Within DFT (r2SCAN), VCoB4 (space group No. 10) is found to have a bulk modulus K of 291 GPa.